DFT results

crystal  case  method  remark  eigenvalue of A(²⁹Si) closest to zero [MHz]  ²⁹Si A-tensor principal component of second-largest magnitude [MHz]  ²⁹Si HF tensor principal value Aii (largest in magnitude) [MHz]
4H-silicon carbide  gallium–sulfur complex (Ga_{Si}–S_{C}), 4H polytype, charge 0, spin 1/2, on the hexagonal site of C and the hexagonal site of Si, about C1 symmetry, nucleus: Si with 4 C at 1.87 to 1.89 Å, 3.1 Å from the atom with the most spin  HSE06 hybrid DFT  may not be the lowest state of this charge; the cell is far too small for this state; sensitive to the k-mesh; rough, as it's sensitive to the k-mesh; the isotropic part lacks core polarization  -33.1  -33.2  -36.7